Within r2SCAN, Au5AlBi (P4/mmm) is found to have a mean Bader basin volume (Au) of 21.1 Å³, a mean Bader basin volume (Al) of 7.9 Å³ and a mean Bader basin volume (Bi) of 26.7 Å³.
Within r2SCAN, Sc2Ni12P7 (P-6) is found to have a mean interband ε2 from 800 to 2500 nm of 40.
Within r2SCAN+SOC, CaBi2O6 (P-31m) is found to have a valence spin splitting of 0.00 meV, a valence spin splitting coefficient α of 0.00 eV Å, a conduction spin splitting of 0.00 meV and a conduction spin splitting coefficient α of 0.00 eV Å.
Within r2SCAN+rVV10 shifted to the HSE06 gap, C4H16ClN8NpO6 (C2/c) is found to have a refractive index at long wavelengths of 1.61, an electronic permittivity of 2.61, a refractive index at 589 nm of 1.63, a birefringence at long wavelengths of 0.096, a birefringence at 589 nm of 0.098 and a Abbe number of 61.
La2ScSi2 (P4/mbm) was studied in r2SCAN, where its shear modulus equals 48.0 GPa, its Young's modulus equals 118 GPa, its Poisson ratio equals 0.22, its density equals 4.92 g/cm³, its hydrostatic bulk modulus equals 70.6 GPa and its universal anisotropy index equals 0.48.
Cu2GaAsSe4 (I-42m) was studied in r2SCAN, where its electron mass (in the ab plane) equals 0.37 m_e and its electron mass (along c) equals 3.5 m_e.
Within r2SCAN shifted to the HSE06 gap, RbBa2PuO6 (P21/c) is found to have an onset of direct absorption at 1 per μm of 3.46 eV, a theoretical onset above band gap of 0.05 eV, an onset of direct absorption at 10 per μm of 3.57 eV, a direct absorption at 589 nm of 0.00 per μm and an efficiency of an ideal solar cell 0.5 μm thick by direct absorption of 1.4 %.
Cr3GaN (P21/m) was studied in r2SCAN, where its electrons per atom (filled shells, Cr 3d) equals 4.8, its band centre from the Fermi level (filled shells, Cr 3d) equals -2.25 eV, its electrons per atom (filled shells, Ga 4s) equals 1.1, its band centre from the Fermi level (filled shells, Ga 4s) equals -7.19 eV, its electrons per atom (filled shells, Ga 4p) equals 2.5 and its band centre from the Fermi level (filled shells, Ga 4p) equals -3.24 eV.